With r²SCAN, we obtain for RhNiCuIn (F-43m) a density of 10.18 g/cm³, a mean distance to the nearest neighbour of 2.621 Å, a lattice constant a of 6.053 Å and a mean distance from the In site to its 8 nearest neighbours of 2.621 Å.
With r2SCAN+D3(BJ), we obtain for rutile germania (+1% uniaxial deformation along [110]) an energy relative to the unstrained cell of 1.315 meV/atom and a uniaxial stress, positive in tension of 4.510 GPa.
Calculations on L10 CoPt (P4/mmm) (-2% uniaxial deformation along [001]) with MEAM (force field) (remark: without LO-TO splitting) yield a highest zone-center phonon frequency of 228 cm⁻¹.
With rVV10, we obtain for Sn2PtSe6 (P-31m) (+0.75% biaxial strain parallel to (0001)) a volume of 26 Å³ per atom.